Computed values

Calculations on the reaction SH* → S* + H* (decomposition of an adsorbed fragment; the group's H moves to a surface As atom that is bonded to its site) at two bonded surface atoms (Ga-SH and As-H) on otherwise clean (110)-oriented GaAs surface (surface cell area 1.35 nm²) with r2SCAN+rVV10 yield a TS distance between the H and As atoms that become bonded of 1.61 Å, a TS bond length of the S–H bond that is cleaved of 2.19 Å and a lower bound on the imaginary vibrational wavenumber of the transition state of 768 cm^-1.